First-principles data

Crystal & Space group & Method & AFQMC correction to the cohesive energy [eV per atom] \\
\hline
monoclinic lithium silver fluoride LiAgF$_{4}$ & C2/m, monoclinic & AFQMC on cohesion (against r2SCAN) & -0.16 \\
B1 caesium hydride & - & AFQMC on cohesion (against r2SCAN) & 0.07 \\
trigonal cadmium metaarsenate & P$\bar{3}$1m, trigonal & AFQMC on cohesion (against r2SCAN) & 0.05 \\
tetragonal aluminum orthophosphate & I$\bar{4}$, tetragonal & AFQMC on cohesion (against r2SCAN) & -0.01 \\
triclinic thallium silver fluoride TlAgF$_{6}$ & P$\bar{1}$, triclinic & AFQMC on cohesion (against r2SCAN) & -0.15 \\
trigonal barium aluminum silicate & P$\bar{3}$, trigonal & AFQMC on cohesion (against r2SCAN) & -0.02 \\
orthorhombic BeAlON & Pca2$_{1}$, orthorhombic & AFQMC on cohesion (against r2SCAN) & -0.04 \\
monoclinic Be$_{11}$C$_{4}$N$_{2}$ & C2/m, monoclinic & AFQMC on cohesion (against r2SCAN+rVV10) & -0.33 \\
antifluorite dirubidium oxide & Fm$\bar{3}$m, cubic & AFQMC on cohesion (against r2SCAN+rVV10) & -0.09 \\
NaBaBO3 & C2/m & AFQMC on cohesion (against r2SCAN) & -0.07 \\
tetragonal SrCu$_{2}$GeS$_{4}$ & I$\bar{4}$2m, tetragonal & AFQMC on cohesion (against r2SCAN) & 0.00 \\
tetragonal indium monobromide & P4mm, tetragonal & AFQMC on cohesion (against r2SCAN) & 0.17 \\
monoclinic sodium silver fluoride NaAgF$_{4}$ & C2/m, monoclinic & AFQMC on cohesion (against r2SCAN) & -0.19 \\
trigonal TlAsTeO$_{6}$ & P312, trigonal & AFQMC on cohesion (against r2SCAN) & 0.01 \\
triclinic lithium cadmium borate & P$\bar{1}$, triclinic & AFQMC on cohesion (against r2SCAN) & -0.03 \\
BeB2 & F-43m & AFQMC on cohesion (against r2SCAN+rVV10) & -0.36 \\
cubic perovskite barium lithium fluoride & - & AFQMC on cohesion (against r2SCAN) & -0.02 \\
InSbO4 & Cmmm & AFQMC on cohesion (against r2SCAN) & 0.00 \\
tetragonal aluminum orthoarsenate & I$\bar{4}$, tetragonal & AFQMC on cohesion (against r2SCAN) & 0.05 \\
rhombohedral lithium calcium beryllium nitride Li$_{2}$CaBeN$_{2}$ & R$\bar{3}$m, rhombohedral & AFQMC on cohesion (against r2SCAN) & -0.07 \\
Ca3SbN & Pm-3m & AFQMC on cohesion (against r2SCAN) & -0.21 \\
orthorhombic rubidium silver hydride RbAgH$_{2}$ & Immm, orthorhombic & AFQMC on cohesion (against r2SCAN) & -0.04 \\
tetragonal lithium strontium nitride LiSrN & P4$_{2}$/mmc, tetragonal & AFQMC on cohesion (against r2SCAN) & -0.03 \\
tetragonal lithium calcium nitride LiCaN & P4$_{2}$/mmc, tetragonal & AFQMC on cohesion (against r2SCAN) & -0.10 \\
trigonal SrGeTeO$_{6}$ & P312, trigonal & AFQMC on cohesion (against r2SCAN) & -0.03 \\